RPBE//rev-vdW-DF2 gives the reaction NH3* → NH2* + H* on Ru(0001) precovered with 1.3 dmpd per nm² (1.59 nm² cell, dmpd: 2,4-dimethylpentadienyl) (remark: any barrier to entering the layer is left out) a transition-state level on the energy profile, with the gas-phase reactant as zero of 0.88 eV.
r2SCAN predicts that an O atom (bonded to 1 In and 2 Zn; to 2 In and 2 Zn without the defect; 2.51 Å from the defect) at an O vacancy holding one H (charge -1; as H on metal; the missing O was bonded to 1 In, 1 Ga and 1 Zn; nearest metals Zn at 1.8 Å, In at 1.8 Å, In at 2.8 Å, In at 2.9 Å and Ga at 3.1 Å) in amorphous In-Ga-Zn oxide (In:Ga:Zn = 4:2:3) (remark: not checked against measurements; a learned potential made the glass; metals trap two of the electrons, and in HSE06 such forms are almost never as stable as charge +1; without the cell's charged background, about 0.2 eV higher per unit of positive charge; with the core hole its sign may differ) has an initial-state contribution to the O 1s binding energy shift from the average over O atoms in the defect-free film of -0.20 eV and an initial-state ΔBE(O 1s) vs. the same atom without the defect of -0.06 eV.
DD-PBE0 on HSE06 geometries predicts that the O_{i}-V_{Si} associate in β-Si3N4 (charge -3, spin 1/2, about Cs symmetry, nucleus: Si with 4 N at 1.72 to 1.75 Å, 2.47 Å from the atom with the most spin, mean of 2 alike) has a Voronoi spin population of the atom of 0.015 electrons.
r²SCAN+rVV10 gives a Mo atom (in ClMoO2; bonded to 2 O and Cl, and to P of the surface) of the adsorbed product of the step MoO2Cl2 → MoO2Cl* + Cl* on pristine InP (110) facet (θ = 0.68 nm⁻²) (remark: the product may have lower forms) a Mo–O bond length of 1.72 angstrom, a Mo–Cl bond length of 2.24 angstrom, a length of the Mo-P bond to the substrate of 2.35 angstrom and a vertical offset Δz from the highest non-H atom of the pre-adsorption surface of 1.2 angstrom.
PBE0-D3(BJ)//ωB97X-D3(BJ) predicts that the gas-phase dissociative electron attachment e⁻ + MoO2(Me-amd) → MoO(Me-amd)⁻ + O (Me-amd: N,N'-dimethylacetamidinato) (remark: not checked against measurements; a ground state's spin is unsure) has a thermochemical threshold at 0 K of 6.46 eV.
r²SCAN+rVV10 gives Cd adatom on a free-standing h-BN monolayer with a 21.8° 5-7 grain boundary with B-B bonds (as adsorbed, incident from above) a Cd Bader charge of 0.06 e, a local magnetic moment on the Cd atom from Hirshfeld partitioning of 0.00 μ_B, a total magnetization of 0 μ_B and a distance of closest approach between Cd and B atoms of 3.02 angstrom.
a collision-limit estimate on r²SCAN-D4//PBE0-D3(BJ) with Lindemann falloff predicts that the gas-phase reaction SiH3Cl → SiH3 + Cl (remark: not checked against measurements) has a log k upper limit (base 10, k in s⁻¹) at 300 °C and 100 Pa N2 of -25.7.
r2SCAN gives the O_{N}-Ga_{Al} associate in 2H-AlN (charge -1, atom: O with 3 Al at 1.76 to 1.83 Å, part of the defect) a QTAIM atomic charge of O in the ground state of -1.75 e.
transition-state theory on HSE06-D3(BJ)//r²SCAN+rVV10 predicts that the reaction [C2H3O2]* + Hf(MeCp)2Me(OMe) → Me* + [C2H3O2]Hf(MeCp)2(OMe)* (Hf(MeCp)2Me(OMe) = methoxo(methyl)bis(methylcyclopentadienyl)hafnium) at a full inhibitor layer of acetic acid (bound by AcOH + OH* → C2H3O2* + H2O; 6.7 per nm²) on a-HfO2 with an OH site density of 6.7 sites/nm² (1.19 nm² supercell, gas pressure 10 Pa) (remark: not checked against measurements; one patch of a glass that a learned potential made; other bonds change too; with estimated vibrations) has an Arrhenius activation energy referenced to the adsorbed state at 250 °C of 2.02 eV, a log10 of the rate constant from the adsorbed state in s⁻¹ at 250 °C of -8.6, a log10 of the backward rate constant (s⁻¹) at 250 °C of 10.8 and a log10 of the forward turnover frequency in s⁻¹ at 250 °C, neglecting the reverse reaction of -15.4.
rev-vdW-DF2 predicts that the band of the symmetric Ge-H stretch of GeH3 bonded to Si (one mode per cell) at the reacting site after the step GeH4(g) → GeH3* + H* (at two neighbouring top atoms (bare Si and bare Si)) on Si(111) covered with hydrogen except at the reacting site (1.2 nm² per periodic cell) (remark: not checked against measurements; the product may have lower forms) has an infrared intensity per cell for polarization perpendicular to the surface of 29 km/mol.
rev-vdW-DF2 gives Ti(HBr)(NH)Br3 adsorbed on the N/Ti termination of TiN(100) (remark: this method missed its lab check) a ΔE_form (ref. Ti(s), HBr(g), NH3(g), H2(g)) of -7.74 eV.
PBEsol gives (Mg, Mo)-codoped w-AlN with Mg on 25% and Mo on 8.33% of cation sites (fully relaxed, one Al32Mg12Mo4N48 SQS, lowest unconstrained polarization switching pathway found for 48 f.u.) (remark: not checked against measurements; may be too low) a polarisation switching barrier of 75.8 meV per formula unit.
LAK on r²SCAN geometries gives a Zn atom (bonded to 4 O at 1.92 to 2.15 Å) in amorphous InGaZnO4 (cooled at 270 K/ps) (defect-free, quenched sample 7) (remark: such values missed their lab check; a learned potential made the glass) a ⁶⁷Zn C_Q of 30.7 MHz.
r2SCAN predicts that an H-occupied O vacancy in amorphous In-Ga oxide with In:Ga = 3:1 (one H–Ga bond (1.56 Å) and one H–In bond (2.33 Å), first O neighbour of H at 2.52 Å, defect in the +1 charge state) (remark: a learned potential made the glass; this method's wavenumbers just missed their lab check) has a highest harmonic vibrational frequency of H of 1872 cm^-1 and a q_Bader(H) of -0.43 e.
r²SCAN-D4//ωB97X-D3(BJ) predicts that the gas-phase dissociation Al(NMe2)3 → Al(NMe2)2 + NMe2 (remark: not checked against measurements) has a dissociation energy at 0 K of 3.63 eV.
a collision-limit estimate on ωB97M(2)//PBE0-D3(BJ) predicts that the gas-phase reaction ZnH(OMe) → Zn(OMe) + H (remark: not checked against measurements) has a log10 of an upper bound on the high-pressure rate constant in s⁻¹ at 200 °C of -20.9, a log10 of an upper bound on the high-pressure rate constant in s⁻¹ at 300 °C of -14.4 and a log10 of an upper bound on the high-pressure rate constant in s⁻¹ at 400 °C of -9.8.